When ordered GaAs₀.₂₅P₀.₇₅ [P4̄3m, no. 215] is calculated with GLLB-SC, the calculated Eg is 2.15 eV. Measurements on GaAs0.25P0.75 (alloy, F-43m) find a band gap of 2.12 eV (300 K, indirect, single-crystal epitaxial film, optical measurement).